Calculated properties

| Crystal | Space group | Case | Method | Remark | Surface energy [J/m²] | experiment |
|---|---|---|---|---|---|---|
| rock-salt TiN | Fm-3m | (110) surface, 10.5 Å film | PBE | - | 2.64 | - |
| In2GaSb2As | Cm | (010) surface, 4.5 Å film | r²SCAN+D4 | doubtful: it includes the strain energy of another functional's geometry | 0.48 | - |
| (11-20)-oriented SnZnN2 surface | R3m | 6.8 Å thick film | LDA | - | 1.62 | - |
| (0 1 0)-oriented ordered W0.6Mo0.4 surface | Fmmm | 8.9 Å thick film | PBEsol | - | 3.39 | - |
| NaLiSb2Se4 | Cm | (010) surface, 8.6 Å film | PBEsol | - | 0.24 | - |
| (0 1 0)-oriented VTaO5 surface | P21/m | 7.5 Å thick film | r²SCAN | - | 0.65 | - |
| (0 0 1)-oriented NbLaO4 surface | I41/a | 8.8 Å thick film | PBEsol | - | 0.76 | - |
| hcp Ag | P63/mmc | (0001) surface, 7.3 Å film | SCC-DFTB (tight binding) | - | 1.12 | Ag (Fm-3m): mean surface energy 1.14 J/m² |
| (10-10)-oriented MoTiN2 surface | P-3m1 | 9.9 Å thick film | PET-OMAD-S (machine-learned potential) | - | 1.81 | - |
| MnP-type NiSi | Pnma | (100) surface, 10.3 Å film | PBEsol | - | 2.43 | - |
| CSi3 | Fmm2 | (100) surface, 5.1 Å film | PBE | - | 1.37 | - |
| (1 1 1)-oriented face-centered cubic Ni surface | - | 4.0 Å thick film | PBEsol | doubtful: it includes the strain energy of another functional's geometry | 2.26 | Ni (Fm-3m): mean surface energy 1.86 J/m² (in ultra high vacuum or helium) |
| (0 0 1)-oriented NbYO4 surface | P2/c | 5.3 Å thick film | PBEsol | - | 0.94 | - |
| (0 0 1)-oriented trirutile Ta2MgO6 surface | - | 18.4 Å thick film | RPBE | doubtful: it includes the strain energy of another functional's geometry | 1.67 | - |
| (10-10)-oriented CuNiSb2 surface | P-3m1 | 7.0 Å thick film | r²SCAN | - | 0.71 | - |
| zinc-blende CdTe | F-43m | (110) surface, 13.8 Å film | PBEsol | - | 0.27 | - |
| (0 0 1)-oriented TaSi2 surface | I4/mmm | 12.2 Å thick film | r²SCAN | doubtful: it includes the strain energy of another functional's geometry | 1.98 | - |
| (11-20)-oriented ordered Cd0.5Hg0.5S0.5Se0.5 surface | R3m | 8.6 Å thick film | PBE | - | 0.19 | - |
| (0 0 1)-oriented ordered Hf0.5Ti0.5Si2 surface | C2/m | 19.2 Å thick film | PBEsol | - | 1.70 | - |
| hcp Hf | P63/mmc | (0001) surface, 7.6 Å film | PBE | - | 1.79 | - |
| AgSbTe2 | R-3m | (11-20) surface, 6.4 Å film | PBEsol | - | 0.48 | - |
| (11-20)-oriented ordered In0.8Ga0.2As surface | R3m | 6.4 Å thick film | PBEsol | - | 0.58 | - |
| (11-20)-oriented HfTiCN surface | R3m | 7.8 Å thick film | PBE | doubtful: it includes the strain energy of another functional's geometry | 3.16 | - |
| (0 1 0)-oriented ordered AlP0.25As0.75 surface | Cm | 7.9 Å thick film | PET-OMat-S+D3(BJ) (machine-learned potential) | - | 0.91 | - |